DFT results

orthorhombic Cu5Ir5La2 (space group Pmmm, orthorhombic) by r2SCAN => imaginary dielectric function ε2 (interband only) at 3 eV 13, imaginary dielectric function ε2 (interband only) at 5 eV 7.4
hexagonal B2BaCaPd8 (space group P6/mmm, hexagonal) by r2SCAN => imaginary dielectric function ε2 (interband only) at 3 eV 11, imaginary dielectric function ε2 (interband only) at 5 eV 4.6
orthorhombic Ge4Sr3Zn4 (space group Immm, orthorhombic) by r2SCAN => imaginary dielectric function ε2 (interband only) at 0.5 eV 20, imaginary dielectric function ε2 (interband only) at 0.75 eV 16, imaginary dielectric function ε2 (interband only) at 1 eV 19, imaginary dielectric function ε2 (interband only) at 1.25 eV 17, imaginary dielectric function ε2 (interband only) at 1.5 eV 17, imaginary dielectric function ε2 (interband only) at 2 eV 27
cubic CoFeHfTa (space group F-43m, cubic) by r2SCAN => imaginary dielectric function ε2 (interband only) at 3 eV 19, imaginary dielectric function ε2 (interband only) at 5 eV 11
tetragonal Ca2Ga2Sr (space group P4/mbm, tetragonal) by r2SCAN => imaginary dielectric function ε2 (interband only) at 3 eV 3.3, imaginary dielectric function ε2 (interband only) at 5 eV 5.3
tetragonal Cu4LaY3 (space group P4/mmm, tetragonal) by r2SCAN => imaginary dielectric function ε2 (interband only) at 0.5 eV 50, imaginary dielectric function ε2 (interband only) at 0.75 eV 39, imaginary dielectric function ε2 (interband only) at 1 eV 32, imaginary dielectric function ε2 (interband only) at 1.25 eV 20, imaginary dielectric function ε2 (interband only) at 1.5 eV 11, imaginary dielectric function ε2 (interband only) at 2 eV 8.1
monoclinic IrTe6Ti2 (space group C2/m, monoclinic) by r2SCAN+rVV10 => imaginary dielectric function ε2 (interband only) at 0.5 eV 6.1, imaginary dielectric function ε2 (interband only) at 0.75 eV 8.8, imaginary dielectric function ε2 (interband only) at 1 eV 16, imaginary dielectric function ε2 (interband only) at 1.25 eV 14, imaginary dielectric function ε2 (interband only) at 1.5 eV 12, imaginary dielectric function ε2 (interband only) at 2 eV 13
Ti5Ru4Cu (space group P4/mmm) by r2SCAN => imaginary dielectric function ε2 (interband only) at 0.5 eV 52, imaginary dielectric function ε2 (interband only) at 0.75 eV 23, imaginary dielectric function ε2 (interband only) at 1 eV 20, imaginary dielectric function ε2 (interband only) at 1.25 eV 22, imaginary dielectric function ε2 (interband only) at 1.5 eV 22, imaginary dielectric function ε2 (interband only) at 2 eV 32
tetragonal CuP2Y (space group P4/nmm, tetragonal) by r2SCAN => imaginary dielectric function ε2 (interband only) at 0.5 eV 21, imaginary dielectric function ε2 (interband only) at 0.75 eV 21, imaginary dielectric function ε2 (interband only) at 1 eV 12, imaginary dielectric function ε2 (interband only) at 1.25 eV 10, imaginary dielectric function ε2 (interband only) at 1.5 eV 12, imaginary dielectric function ε2 (interband only) at 2 eV 11
Pt3AgB (space group Imm2) by r2SCAN => imaginary dielectric function ε2 (interband only) at 0.5 eV 12, imaginary dielectric function ε2 (interband only) at 0.75 eV 37, imaginary dielectric function ε2 (interband only) at 1 eV 38, imaginary dielectric function ε2 (interband only) at 1.25 eV 32, imaginary dielectric function ε2 (interband only) at 1.5 eV 27, imaginary dielectric function ε2 (interband only) at 2 eV 18
rhombohedral Ga2PdPt2 (space group R-3m, rhombohedral) by r2SCAN => imaginary dielectric function ε2 (interband only) at 0.5 eV 25, imaginary dielectric function ε2 (interband only) at 0.75 eV 27, imaginary dielectric function ε2 (interband only) at 1 eV 25, imaginary dielectric function ε2 (interband only) at 1.25 eV 25, imaginary dielectric function ε2 (interband only) at 1.5 eV 25, imaginary dielectric function ε2 (interband only) at 2 eV 14
LaCu2Ag2 (space group I4/mmm) by r2SCAN => imaginary dielectric function ε2 (interband only) at 0.5 eV 99, imaginary dielectric function ε2 (interband only) at 0.75 eV 90, imaginary dielectric function ε2 (interband only) at 1 eV 41, imaginary dielectric function ε2 (interband only) at 1.25 eV 22, imaginary dielectric function ε2 (interband only) at 1.5 eV 17, imaginary dielectric function ε2 (interband only) at 2 eV 8.4
cubic Al16Hf6Pt7 (space group Fm-3m, cubic) by r2SCAN => imaginary dielectric function ε2 (interband only) at 0.5 eV 43, imaginary dielectric function ε2 (interband only) at 0.75 eV 23, imaginary dielectric function ε2 (interband only) at 1 eV 24, imaginary dielectric function ε2 (interband only) at 1.25 eV 15, imaginary dielectric function ε2 (interband only) at 1.5 eV 17, imaginary dielectric function ε2 (interband only) at 2 eV 16
tetragonal K8PbTe6 (space group I-42m, tetragonal) by r2SCAN+rVV10 => imaginary dielectric function ε2 (interband only) at 0.5 eV 0.07, imaginary dielectric function ε2 (interband only) at 0.75 eV 0.88, imaginary dielectric function ε2 (interband only) at 1 eV 0.67, imaginary dielectric function ε2 (interband only) at 1.25 eV 0.31, imaginary dielectric function ε2 (interband only) at 1.5 eV 0.30, imaginary dielectric function ε2 (interband only) at 2 eV 0.19
monoclinic AsGe3S2Y6 (space group C2/m, monoclinic) by r2SCAN => imaginary dielectric function ε2 (interband only) at 3 eV 7.8, imaginary dielectric function ε2 (interband only) at 5 eV 7.6
orthorhombic Au3La4Rh (space group Pmm2, orthorhombic) by r2SCAN => imaginary dielectric function ε2 (interband only) at 3 eV 10, imaginary dielectric function ε2 (interband only) at 5 eV 6.2
orthorhombic CuLa2NiZn4 (space group Amm2, orthorhombic) by r2SCAN => imaginary dielectric function ε2 (interband only) at 3 eV 13, imaginary dielectric function ε2 (interband only) at 5 eV 6.2
Ba2InRhO6 (space group Fm-3m) by r2SCAN => imaginary dielectric function ε2 (interband only) at 0.5 eV 1.6, imaginary dielectric function ε2 (interband only) at 0.75 eV 0.10, imaginary dielectric function ε2 (interband only) at 1 eV 0.30, imaginary dielectric function ε2 (interband only) at 1.25 eV 4.5, imaginary dielectric function ε2 (interband only) at 1.5 eV 3.0, imaginary dielectric function ε2 (interband only) at 2 eV 4.5
MgCu4Sn-type MgNi4Y by r2SCAN => imaginary dielectric function ε2 (interband only) at 0.5 eV 73, imaginary dielectric function ε2 (interband only) at 0.75 eV 79, imaginary dielectric function ε2 (interband only) at 1 eV 45, imaginary dielectric function ε2 (interband only) at 1.25 eV 36, imaginary dielectric function ε2 (interband only) at 1.5 eV 32, imaginary dielectric function ε2 (interband only) at 2 eV 15
Ti2CrCoIr2Ga2 (space group P-4m2) by r2SCAN => imaginary dielectric function ε2 (interband only) at 3 eV 27, imaginary dielectric function ε2 (interband only) at 5 eV 13
hexagonal Sn4Y5 (space group P63/mcm, hexagonal) by r2SCAN => imaginary dielectric function ε2 (interband only) at 3 eV 11, imaginary dielectric function ε2 (interband only) at 5 eV 10
tetragonal BCo2RhSc (space group P4/mmm, tetragonal) by r2SCAN => imaginary dielectric function ε2 (interband only) at 0.5 eV 27, imaginary dielectric function ε2 (interband only) at 0.75 eV 31, imaginary dielectric function ε2 (interband only) at 1 eV 26, imaginary dielectric function ε2 (interband only) at 1.25 eV 27, imaginary dielectric function ε2 (interband only) at 1.5 eV 30, imaginary dielectric function ε2 (interband only) at 2 eV 24
tetragonal CaIn4Mg2 (space group I4/mmm, tetragonal) by r2SCAN => imaginary dielectric function ε2 (interband only) at 0.5 eV 83, imaginary dielectric function ε2 (interband only) at 0.75 eV 58, imaginary dielectric function ε2 (interband only) at 1 eV 42, imaginary dielectric function ε2 (interband only) at 1.25 eV 31, imaginary dielectric function ε2 (interband only) at 1.5 eV 24, imaginary dielectric function ε2 (interband only) at 2 eV 24
hexagonal Ge2Ru3SiY3 (space group P-62m, hexagonal) by r2SCAN => imaginary dielectric function ε2 (interband only) at 0.5 eV 4.2, imaginary dielectric function ε2 (interband only) at 0.75 eV 29, imaginary dielectric function ε2 (interband only) at 1 eV 30, imaginary dielectric function ε2 (interband only) at 1.25 eV 24, imaginary dielectric function ε2 (interband only) at 1.5 eV 25, imaginary dielectric function ε2 (interband only) at 2 eV 14
tetragonal Ba2In4MgZn3 (space group P-4m2, tetragonal) by r2SCAN => imaginary dielectric function ε2 (interband only) at 0.5 eV 35, imaginary dielectric function ε2 (interband only) at 0.75 eV 26, imaginary dielectric function ε2 (interband only) at 1 eV 21, imaginary dielectric function ε2 (interband only) at 1.25 eV 19, imaginary dielectric function ε2 (interband only) at 1.5 eV 19, imaginary dielectric function ε2 (interband only) at 2 eV 18
orthorhombic Al4CuMg (space group Cmcm, orthorhombic) by r2SCAN => imaginary dielectric function ε2 (interband only) at 0.5 eV 108, imaginary dielectric function ε2 (interband only) at 0.75 eV 80, imaginary dielectric function ε2 (interband only) at 1 eV 70, imaginary dielectric function ε2 (interband only) at 1.25 eV 61, imaginary dielectric function ε2 (interband only) at 1.5 eV 46, imaginary dielectric function ε2 (interband only) at 2 eV 36
tetragonal As2CaMn (space group P4/nmm, tetragonal) by r2SCAN => imaginary dielectric function ε2 (interband only) at 0.5 eV 2.5, imaginary dielectric function ε2 (interband only) at 0.75 eV 16, imaginary dielectric function ε2 (interband only) at 1 eV 5.7, imaginary dielectric function ε2 (interband only) at 1.25 eV 5.5, imaginary dielectric function ε2 (interband only) at 1.5 eV 4.9, imaginary dielectric function ε2 (interband only) at 2 eV 8.0
tetragonal Ba2In4Pd3Sn (space group P-4m2, tetragonal) by r2SCAN => imaginary dielectric function ε2 (interband only) at 0.5 eV 68, imaginary dielectric function ε2 (interband only) at 0.75 eV 54, imaginary dielectric function ε2 (interband only) at 1 eV 32, imaginary dielectric function ε2 (interband only) at 1.25 eV 23, imaginary dielectric function ε2 (interband only) at 1.5 eV 26, imaginary dielectric function ε2 (interband only) at 2 eV 13
hexagonal Rh3Sc (space group P63/mmc, hexagonal) by r2SCAN => imaginary dielectric function ε2 (interband only) at 3 eV 18, imaginary dielectric function ε2 (interband only) at 5 eV 9.3
cubic CMg2OSc6 (space group Fm-3m, cubic) by r2SCAN => imaginary dielectric function ε2 (interband only) at 0.5 eV 30, imaginary dielectric function ε2 (interband only) at 0.75 eV 24, imaginary dielectric function ε2 (interband only) at 1 eV 17, imaginary dielectric function ε2 (interband only) at 1.25 eV 17, imaginary dielectric function ε2 (interband only) at 1.5 eV 23, imaginary dielectric function ε2 (interband only) at 2 eV 17
tetragonal AgIrTi4 (space group P4/mmm, tetragonal) by r2SCAN => imaginary dielectric function ε2 (interband only) at 3 eV 14, imaginary dielectric function ε2 (interband only) at 5 eV 8.7
tetragonal B2Ir5La2Mg (space group P4/mbm, tetragonal) by r2SCAN => imaginary dielectric function ε2 (interband only) at 3 eV 13, imaginary dielectric function ε2 (interband only) at 5 eV 12